Formula	Space group	System	Theory	Intraband plasma energy ħω_p [eV]
Nb4ZnMgLiN7	R3m	-	r2SCAN, from the optical spectrum	3.16
Ir2RhNi2	Cmcm	-	r2SCAN+rVV10, from the optical spectrum	5.60
LiZrSe2	P-3m1	-	r2SCAN, from the optical spectrum	4.01
Sn2Ba3SbO9	P-3m1	-	r2SCAN, from the optical spectrum	2.90
Re4W3Al4NaO27	Pmc2_1	wavelength: 633, thickness: 10	r2SCAN, from the optical spectrum	3.48
GeTeCl2	P2_1/m	-	r2SCAN+rVV10, from the optical spectrum	2.20
Bi3Li4	I4/mmm	-	r2SCAN, from the optical spectrum	5.28
Sc3Si5	Fdd2	-	r2SCAN, from the optical spectrum	3.22
Ge2AsO6	P4_2/mnm	-	r2SCAN, from the optical spectrum	2.49
Sn2SbTe	R-3m	-	r2SCAN, from the optical spectrum	6.66
Cu2Sm3O6	I4/mmm	-	r2SCAN, from the optical spectrum	2.92
U2Fe3Co	R-3m	-	r2SCAN, from the optical spectrum	3.27
AlZnPt2GeSi	Pnma	-	r2SCAN, from the optical spectrum	5.84
BiSn2Li5	P4/mmm	-	r2SCAN+rVV10, from the optical spectrum	5.95
Sn5As2Te2	P-3m1	-	r2SCAN, from the optical spectrum	2.74
Zr4Mo	P-1	-	r2SCAN, from the optical spectrum	3.34
Hf3YS6	C2/m	-	r2SCAN+rVV10, from the optical spectrum	4.36
Nb2ON2F	Fmmm	-	r2SCAN, from the optical spectrum	2.89
LaSr3O4	P4/mmm	-	r2SCAN, from the optical spectrum	3.19
Sn3S4	Pm-3m	-	r2SCAN+rVV10, from the optical spectrum	5.11
Ti2Zr2LaBa3N8	P4mm	-	r2SCAN+rVV10, from the optical spectrum	2.39
Ti4Ge2N7	R-3m	-	r2SCAN, from the optical spectrum	3.72
Al3PtLi2O6	P6_3/mmc	-	r2SCAN, from the optical spectrum	3.04
LaTiN2	Pnma	wavelength: 5000, thickness: 10	r2SCAN, from the optical spectrum	2.43